Calculated properties

According to hybrid DFT (HSE06), CsPbSiO3F (P-6m2) (at the lattice parameters of CsPbCO3F) has a mean distance to the nearest neighbour of 2.023 Å and a mean distance from the Si site to its 3 nearest neighbours of 1.550 Å.
According to DFT (r2SCAN), InB3P3As (Cm) (at p = 6 GPa) has a density of states within about 0.2 eV of the Fermi level of 0.036 states/eV per atom.
At the HSE06+D3 level, bromoform (CHBr3) (P63) (at p = 4.5 GPa) shows a change in volume of -27.12 %.
At the MACE-MPA-0 (machine-learned potential) level, SrPtPb (P63/mmc) (remark: without LO-TO splitting) shows a highest zone-center phonon frequency of 130 cm-1.